DFT results

MACE-MPA-0 (machine-learned potential) gives Sn6SSe3Te2 (P3m1) a lowest optical phonon at the zone centre (negative if imaginary) of 29.64 cm⁻¹.

PET-MAD-S 1.6 (machine-learned potential) predicts that HfTiB2 (#26) has a lowest optical phonon at the zone centre (negative if imaginary) of 133.2 cm⁻¹.

PBE+D4 predicts that In4P2AsSb (P-4m2) has a lowest optical phonon at the zone centre (negative if imaginary) of 49.93 cm⁻¹.

DFT-PBEsol predicts that Ga2PAs (#31) (under biaxial strain of +1% in the (001) plane) has a lowest optical phonon at the zone centre (negative if imaginary) of 72.59 cm⁻¹.

DFT-PBEsol gives a free-standing 2D crystal of InGaS2 (in-plane ε_xx = ε_yy = +1%) a lowest optical phonon at the zone centre (negative if imaginary) of 53.79 cm⁻¹.

DFT (LDA) gives Ba2TiSnO6 (#225) a lowest optical phonon at the zone centre (negative if imaginary) of 129.2 cm⁻¹, a mean electronic relative permittivity of 5.275, a long-wavelength refractive index (mean over directions) of 2.297 and a birefringence (extraordinary less ordinary index) of 0.000.

DFT-PBEsol predicts that a sheet of GeSb2SeTe3 (+2% biaxial strain in its plane) has a lowest optical phonon at the zone centre (negative if imaginary) of 37.13 cm⁻¹.

DFT (LDA) gives a sheet of Ga2TeSe a lowest optical phonon at the zone centre (negative if imaginary) of 47.75 cm⁻¹.

DFT-PBE predicts that LaScY2O6 (#146) has a lowest optical phonon at the zone centre (negative if imaginary) of 119.6 cm⁻¹, a mean electronic relative permittivity of 4.428, a long-wavelength refractive index (mean over directions) of 2.104 and a birefringence (extraordinary less ordinary index) of -0.066.

Experimentally, unstrained La2O3 (P-3m1) has an electronic permittivity of 4 (from refractive index squared) and a refractive index of 2. revPBE gives hexagonal lanthanum oxide (under biaxial strain of -1.5% in the (0001) plane) a lowest optical phonon at the zone centre (negative if imaginary) of 93.64 cm⁻¹, a mean electronic relative permittivity of 4.710, a long-wavelength refractive index (mean over directions) of 2.170 and a birefringence (extraordinary less ordinary index) of -0.052.

PBE+D3(BJ) predicts that 6H-cadmium iodide (#164) (under biaxial strain of +1.5% in the (0001) plane) has a lowest optical phonon at the zone centre (negative if imaginary) of 13.38 cm⁻¹.

SevenNet-l3i5 (machine-learned potential) gives PbNbO3 (#87) (remark: doubtful: it relaxed to a cell whose proportions differ from the given one's by over 8%) a lowest optical phonon at the zone centre (negative if imaginary) of 18.81 cm⁻¹.

DFT-PBE gives SnSiGe (#8) (under biaxial strain of +1.6% in the (100) plane) a lowest optical phonon at the zone centre (negative if imaginary) of 61.22 cm⁻¹.

SevenNet-l3i5 (machine-learned potential) gives Ba2SrTi3O9 (#38) a lowest optical phonon at the zone centre (negative if imaginary) of -44.56 cm⁻¹.

EAM (force field) predicts that Fe2CoPdNi4 (#12) has a lowest optical phonon at the zone centre (negative if imaginary) of 97.85 cm⁻¹.

PET-OMAD-S (machine-learned potential) gives hexagonal delafossite copper scandium oxide a lowest optical phonon at the zone centre (negative if imaginary) of 28.71 cm⁻¹.